Simulation summary

r²SCAN run on PmGdV2O8 [I-4m2] finished: total magnetic moment without the Pm 4f contribution = 7 μB per formula unit, magnetisation without the promethium 4f contribution = 0.49 T
r2SCAN+rVV10 run on Cs4CePm3S8 [R-3m] finished: total magnetic moment without the Pm 4f contribution = 1 μB per formula unit, magnetisation without the promethium 4f contribution = 0.024 T